First-principles data

crystal & symmetry & case & theory & remark & result \\
\hline
ordered Hf$_{0.5}$Zr$_{0.5}$O$_2$ & Pc & F–H defect pair (F$_{O}$–H$_{i}$), on the O site with 1 Hf + 2 Zr neighbours at a mean 2.11 Å, net spin 0 μB at charge 0 and 1 μB at charge -1 & r²SCAN & one charge is never the lowest (negative U); the host also self-traps holes; such values missed their lab check & emission FWHM at 0 K for hole capture in charge state -1 0.46 eV \\
alpha-Al$_2$O$_3$ & R$\bar{3}$c & Ge–vacancy defect pair (GeAl–VO), net spin 0 μB at charge +3 and 1 μB at charge +2, in a metastable form at charge +2 & r²SCAN & one charge is never the lowest (negative U); the pair isn't bound at some charges; such values missed their lab check & spectral width of the emission at T = 0 K (e⁻ capture, initial q = +3) 0.73 eV \\
beta-Si$_3$N$_4$ & - & C–C defect pair (CSi–CSi), net spin 0 μB at charge 0 and 1 μB at charge -1, in a metastable form at charge -1 & r²SCAN & one charge is never the lowest (negative U); the pair isn't bound at some charges; such values missed their lab check & spectral width of the emission at T = 0 K (e⁻ capture, initial q = 0) 0.53 eV; emission FWHM at 0 K for hole capture in charge state -1 0.80 eV \\
zinc-blende ZnS & F-43m & Co on Zn's site, net spin 3 μB at charge 0 and 2 μB at charge -1 & HSE06 & such values missed their lab check & emission FWHM at 0 K for hole capture in charge state -1 0.20 eV \\
wurtzite zinc(II) oxide & - & substitutional Tc impurity at the Zn site, spin magnetic moments of 2 and 1 μB in charge states +3 and +2, respectively & HISS & the spin is unsure; such values missed their lab check & spectral width of the emission at T = 0 K (e⁻ capture, initial q = +3) 0.50 eV; emission FWHM at 0 K for hole capture in charge state +2 0.47 eV \\
4H-SiC & - & Sc–C defect pair (Sc$_{Si}$–C$_{i}$), on the quasi-cubic site of Si, net spin 1 μB at charge 0 and 0 μB at charge -1, in a metastable form at charge -1 & DD-r2SCAN & such values missed their lab check & spectral width of the emission at T = 0 K (e⁻ capture, initial q = 0) 0.46 eV; emission FWHM at 0 K for hole capture in charge state -1 0.47 eV \\
wurtzite AlN & P6$_3$mc & Ga–vacancy defect pair (GaAl–VN), net spin 1 μB at charge 0 and 0 μB at charge -1, in a metastable form at charge 0 & DD-r2SCAN & a lower electronic state was found; such values missed their lab check & spectral width of the emission at T = 0 K (e⁻ capture, initial q = 0) 0.52 eV; emission FWHM at 0 K for hole capture in charge state -1 0.54 eV \\
C & Fd-3m & Be on C's site next to O on C's site, net spin 0 μB at charge 0 and 1 μB at charge -1 & DD-r2SCAN & such values missed their lab check & emission FWHM at 0 K for hole capture in charge state -1 0.33 eV \\
diamond cubic Si & Fd-3m & Bi on Si's site next to C on Si's site, net spin 1 μB at charge 0 and 0 μB at charge -1 & HSE06 & such values missed their lab check & emission FWHM at 0 K for hole capture in charge state -1 0.16 eV \\
cubic Y2O3 & Ia-3 & Sb on Y's site, on the Y site with 6 O neighbours at a mean 2.28 Å, net spin 0 μB at charge 0 and 1 μB at charge -1, in a metastable form at charge 0 & DD-r2SCAN & one charge is never the lowest (negative U); one vibration describes it poorly; the host also self-traps holes; such values missed their lab check & emission FWHM at 0 K for hole capture in charge state -1 0.46 eV \\
zinc-blende GaP & - & Mo substitutional on Ga (MoGa), net spin 1 μB at charge 0 and 0 μB at charge -1 & HISS & such values missed their lab check & spectral width of the emission at T = 0 K (e⁻ capture, initial q = 0) 0.12 eV; emission FWHM at 0 K for hole capture in charge state -1 0.12 eV \\
wurtzite GaN & P6$_3$mc & Be–vacancy defect pair (BeGa–VGa), net spin 1 μB at charge +1 and 0 μB at charge 0, in a metastable form at charge 0 & HSE06 & the same atoms are lower as another defect; such values missed their lab check & spectral width of the emission at T = 0 K (e⁻ capture, initial q = +1) 0.44 eV; emission FWHM at 0 K for hole capture in charge state 0 0.43 eV \\
alpha-Ge & - & vacancy–Li defect pair (V$_{Ge}$–Li$_{i}$), net spin 2 μB at charge -1 and 1 μB at charge -2 & HSE06 & the spin is unsure; less sure for a partly filled level; depends on the cell's size; such values missed their lab check & spectral width of the emission at T = 0 K (e⁻ capture, initial q = -1) 0.07 eV; emission FWHM at 0 K for hole capture in charge state -2 0.05 eV \\
monoclinic HfO$_2$ & P2$_1$/c & N–vacancy defect pair (NO–VO), on the O site with 3 Hf neighbours at a mean 2.08 Å and the O site with 3 Hf neighbours at a mean 2.08 Å, net spin 1 μB at charge +2 and 0 μB at charge +1, in a metastable form at charge +1 & HSE06 & one charge is never the lowest (negative U); such values missed their lab check & spectral width of the emission at T = 0 K (e⁻ capture, initial q = +2) 0.52 eV \\
rock-salt MgO & - & C substitutional on O (CO), net spin 1 μB at charge +5 and 0 μB at charge +4 & DD-r2SCAN & it has rearranged away from the named sites; one charge is never the lowest (negative U); an unsure charge correction; such values missed their lab check & spectral width of the emission at T = 0 K (e⁻ capture, initial q = +5) 0.89 eV \\
anatase (TiO$_2$) & - & Zn substitutional on Ti (ZnTi), net spin 1 μB at charge -1 and 0 μB at charge -2 & HISS & one charge is never the lowest (negative U); such values missed their lab check & spectral width of the emission at T = 0 K (e⁻ capture, initial q = -1) 0.65 eV \\
Ga1 In1 O4 Zn1 & P2/m & O–O defect pair (O$_{i}$–O$_{i}$), with its cations ordered, net spin 1 μB at charge -1 and 0 μB at charge -2 & HISS & one charge is never the lowest (negative U); the pair isn't bound at some charges; such values missed their lab check & emission FWHM at 0 K for hole capture in charge state -2 0.51 eV \\
tetragonal rutile SnO$_2$ & - & Os substitutional on Sn (OsSn), net spin 0 μB at charge +2 and 1 μB at charge +1, in a metastable form at charge +1 & HISS & a lower electronic state was found; such values missed their lab check & spectral width of the emission at T = 0 K (e⁻ capture, initial q = +2) 0.53 eV \\
alpha-quartz GeO$_2$ & P3$_1$21 & N substitutional on O (NO), net spin 1 μB at charge 0 and 0 μB at charge -1 & HSE06 & such values missed their lab check & spectral width of the emission at T = 0 K (e⁻ capture, initial q = 0) 0.54 eV; emission FWHM at 0 K for hole capture in charge state -1 0.54 eV \\
zinc-blende GaAs & - & Au substitutional on Ga (AuGa), net spin 3 μB at charge +1 and 2 μB at charge 0 & HSE06 & the spin is unsure; one charge would lose its carrier to a band; such values missed their lab check & spectral width of the emission at T = 0 K (e⁻ capture, initial q = +1) 0.10 eV \\
B1 N1 & F$\bar{4}$3m & B antisite on the N site (BN), net spin 0 μB at charge +2 and 1 μB at charge +1 & HSE06 & the spin is unsure; such values missed their lab check & spectral width of the emission at T = 0 K (e⁻ capture, initial q = +2) 0.58 eV \\
bixbyite In2O3 & Ia-3 & Os on In's site, on the In site with 6 O neighbours at a mean 2.18 Å, net spin 2 μB at charge +3 and 3 μB at charge +2, in a metastable form at charge +3 & HISS & such values missed their lab check & spectral width of the emission at T = 0 K (e⁻ capture, initial q = +3) 0.52 eV \\
zircon-type HfSiO$_4$ & - & Cu substitutional on Hf (CuHf), net spin 1 μB at charge -2 and 0 μB at charge -3 & DD-r2SCAN & such values missed their lab check & spectral width of the emission at T = 0 K (e⁻ capture, initial q = -2) 0.55 eV; emission FWHM at 0 K for hole capture in charge state -3 0.55 eV \\
beta-Ga2O3 & C2/m & Br on O's site, on the O site with 3 Ga neighbours at a mean 1.91 Å, net spin 1 μB at charge +2 and 0 μB at charge +1 & HISS & one charge is never the lowest (negative U); such values missed their lab check & spectral width of the emission at T = 0 K (e⁻ capture, initial q = +2) 0.58 eV \\
monoclinic ZrO$_2$ & P2$_1$/c & As substitutional on O (AsO), on the O site with 3 Zr neighbours at a mean 2.09 Å, net spin 0 μB at charge +3 and 1 μB at charge +2, in a metastable form at charge +3 & DD-r2SCAN & it has rearranged away from the named sites; one charge is never the lowest (negative U); such values missed their lab check & spectral width of the emission at T = 0 K (e⁻ capture, initial q = +3) 0.44 eV \\
N2 O1 Si2 & Cmc2$_1$ & Ti substitutional on Si (TiSi), net spin 0 μB at charge 0 and 1 μB at charge -1 & r²SCAN & such values missed their lab check & spectral width of the emission at T = 0 K (e⁻ capture, initial q = 0) 0.57 eV; emission FWHM at 0 K for hole capture in charge state -1 0.58 eV \\
zinc-blende CdTe & F-43m & Nb on Cd's site, net spin 1 μB at charge +2 and 2 μB at charge +1 & HSE06 & such values missed their lab check & spectral width of the emission at T = 0 K (e⁻ capture, initial q = +2) 0.15 eV \\